Q: What does r²SCAN give for an O atom (bonded to 3 In at 2.00 to 2.19 Å) in amorphous In-Ga-Zn oxide (In:Ga:Zn = 4:1:1) (defect-free, quenched sample 3) (remark: such values missed their lab check; a learned potential made the glass)?
A: The quadrupole coupling C_Q of ¹⁷O is 4.72 MHz and the field-gradient asymmetry η is 0.73.